First-principles data

| crystal | system | functional | remark | ΔE_sub of O relative to the most stable O state there [eV] | energy penalty for interstitial occupancy by O relative to its most stable state there [eV] |
|---|---|---|---|---|---|
| lateral O diffusion within the coincidence-lattice interface of Cu(111) on N-terminated TiN(111) | domain-matched at 4:3 surface unit cells, 30° twist, TiN carrying strains of -2.4% and -2.4% | GGA-PBEsol | the same calculation in r2SCAN missed its lab check; an idealized interface | 0.00 | 0.30 |
| boundary diffusion of O in hcp Ru along the (11-21)[1-100] symmetric tilt boundary | - | RPBE | the same calculation in r2SCAN missed its lab check | 0.00 | 0.01 |